compound  space group  case  method  remark  substitution energy [eV]
Nb2Mo2CN3  P2/m  O(N) center (site 2 of 3), site fraction 1/12  r²SCAN  -  -0.78
stannite Cu2ZnSiTe4  I-42m  Na substituting for Cu, 1 in 10  r²SCAN+rVV10  -  -0.74
C11b Cr2Al  -  Au(Cr) center, site fraction 1/18  r²SCAN  -  0.42
TiIrRhIn  I-4m2  Sc(Ti) center, site fraction 1/8  LDA  doubtful: it includes the strain energy of another functional's geometry  -0.38
HfRh2Ga  I4/mmm  Pt(Rh) center, site fraction 1/16  r²SCAN  -  0.04
BaCu2P4  Fddd  O substituting for P, 1 in 24  GGA-PBEsol  -  -1.25
ZrPd7As2  I4/mmm  W(Zr) center, site fraction 1/5  OFR2  doubtful: it includes the strain energy of another functional's geometry  3.85
ordered Sn0.4Si0.1Ge0.5  Cm  Bi(Sn) center (site 2 of 4), site fraction 1/12  r²SCAN+SOC  doubtful: it includes the strain energy of another functional's geometry  1.07